Q: What does r2SCAN give for orthorhombic PtAgCuAl (Pmmm, no. 47) (-1.6% uniaxial deformation along [010])?
A: The longest Pt–neighbour distance in the first coordination sphere is 2.827 Å and the ⟨ε_⊥⟩ is 0.826 %.

Q: What does PBEsol give for MnP-type platinum silicide?
A: The longest Pt–neighbour distance in the first coordination sphere is 2.904 Å.

Q: What does PBE+D3(BJ) give for monoclinic HfPtS4 (P2/m, no. 10) (-1.5% uniaxial deformation along [001])?
A: The longest Pt–neighbour distance in the first coordination sphere is 2.436 Å and the ⟨ε_⊥⟩ is 0.331 %.

Q: What does PBEsol give for monoclinic Pt3Cd3Sn2 (Pm, no. 6) (under biaxial strain of -1% in the (001) plane)?
A: The longest Pt–neighbour distance in the first coordination sphere is 3.541 Å and the lattice strain perpendicular to the (001) planes is 1.944 %.

Q: What does r2SCAN give for orthorhombic W3Ta3PtAg (Pmmm, no. 47) (under biaxial strain of -1.5% in the (001) plane)?
A: The longest Pt–neighbour distance in the first coordination sphere is 3.382 Å and the lattice strain perpendicular to the (001) planes is 1.571 %.

Q: What does PBEsol give for Fe2PtNi (Pmmm) (+2% biaxial strain in the (001) plane)?
A: The longest Pt–neighbour distance in the first coordination sphere is 2.667 Å and the lattice strain perpendicular to the (001) planes is -1.134 %.

Q: What does PBEsol give for orthorhombic Fe2CoPtNi4 (Pmm2, no. 25) (+4.5% uniaxial deformation along [010])?
A: The longest Pt–neighbour distance in the first coordination sphere is 2.602 Å and the ⟨ε_⊥⟩ is -1.409 %.

Task: estimate the PBEsol result for Ta3PtSi4 (Pm) (+1% biaxial strain in the (001) plane).
Answer: longest Pt–neighbour distance in the first coordination sphere 2.401 Å and lattice strain perpendicular to the (001) planes -1.460 %